The band of the O-H stretch of weakly hydrogen-bonded OH bonded to Si (one mode per cell) at the reacting site after the step O-HfI3* + H → O-HfI2* + HI (earlier: HfI4 binds at O-H and loses I as HI) on alpha-cristobalite SiO2 (101) surface carrying 4.9 × 10¹⁴ single silanols/cm² (A_cell = 1.6 nm²) was studied in r2SCAN+rVV10 (remark: not checked against measurements; the product may have lower forms), where its out-of-plane IR intensity per cell equals 160 km/mol.
The band of the rock of SiH3 bonded to Ge (2 modes per cell) at the reacting site after the step SiH4(g) → SiH3* + H* (at the two atoms of one dimer (bare Si and bare Ge)) on Si(001)-2×1 with adsorbed H on all spectator sites (A_cell = 2.4 nm²) was studied in GGA-PBEsol (remark: not checked against measurements; the product may have lower forms), where its out-of-plane IR intensity per cell equals 0.6 km/mol.